First-principles data

r²SCAN+SOC gives Zr2MoWGe4Si4 (space group Pmm2) (1 + 1 superlattice) a near-Fermi-level density of states (DOS, window half-width ≈ 0.4 eV) of 0.349 states/eV per atom.